Simulation summary

Within DFT-r2SCAN, Pt$_2$Sc$_2$O$_7$ (C2/c, #15) is found to have a B$_0$ of 150 GPa.

Within DFT-r2SCAN, the (10-11) surface of Hf5GaGe3 (P63/mcm) is found to have an E$_{vac}$ − E$_F$ of 3.89 eV.

Within r²SCAN+rVV10, the (010) surface of LaBi3S8 (Cm) is found to have an E$_{surf}$ of 0.71 J/m^2.

Within DFT-r2SCAN, BiBO$_3$ (P2$_1$/c, #14) is found to have an E$_{form}$ of -1.98 eV per atom.

Nb3WIr2Pt6 (Pmm2) was studied in DFT-PBEsol, where its B$_0$ equals 297 GPa.

Within DFT-r2SCAN, Hf$_4$In$_2$C$_3$ (P$\bar{3}$m1, #164) is found to have a net magnetic moment μ of 0.00 μ_B/atom.

Cs$_2$NaGdH$_6$ (Fm$\bar{3}$m, #225) was studied in r²SCAN+rVV10, where its E$_{form}$ equals -0.37 eV per atom.

Within DFT-r2SCAN, the LuMg$_2$SbO$_6$ (11$\bar{2}$0) surface (R$\bar{3}$, #148) is found to have an E$_{surf}$ of 1.59 J/m^2.

Within r²SCAN+rVV10, CsLi2Bi (P-3m1) is found to have a net magnetic moment μ of 0.00 μ_B/atom.

CaMgMo$_6$Se$_8$ (P$\bar{1}$, #2) was studied in DFT-r2SCAN, where its calculated density equals 6.05 g cm⁻³, its energy above the lowest-energy combination of other phases equals 16 meV atom⁻¹ and its crystal binding energy relative to isolated atoms equals 4.49 eV per atom.

Within DFT-r2SCAN, ordered Ta$_{0.5}$Nb$_{0.5}$N (Imm2, #44) is found to have a B$_0$ of 347 GPa.

Within DFT-r2SCAN, the Zr$_2$GaC (20$\bar{2}$1) surface (P6$_3$/mmc, #194) is found to have an E$_{surf}$ of 1.85 J/m^2.